formula  symmetry  functional  density of states at the Fermi level [per eV per atom]
PaAs  Fm-3m  DFT (r2SCAN)  0.82
Al₃Ba₂Ga₄Zn  P4̄m2, tetragonal  DFT (r2SCAN)  0.33
AgAuCa₂  P2₁/m, monoclinic  DFT (r2SCAN)  0.62
Cu₅Pt₂  C2/c, monoclinic  DFT (r2SCAN)  0.32